## WPt₂ in Cmcm, (001)-oriented surface, film 4.5 angstroms in thickness
GGA-PBEsol results
surface energy: 2.25 J m⁻²

## CeSi2 in I41/amd, (110) surface, 8.6 Å film
GGA-PBEsol results
surface energy: 1.16 J m⁻²